First-principles data

step with initial state cyclo[C(CH(CH3)2)CHCC(CH3)(O)CHCH]* and final state cyclo[C(CH(CH2)(CH3))CHCC(CH3)(O)CHCH]* + H* on Ru (10-15) by rev-vdW-DF2 -> C-H separation at the saddle point for the dissociating bond 1.50 Å, absolute value of the transition-state imaginary frequency, frozen slab 974 1/cm, net Bader charge of the adsorbate at the transition state -1.24 e, ΔE_ZPE‡ for the forward reaction -0.15 eV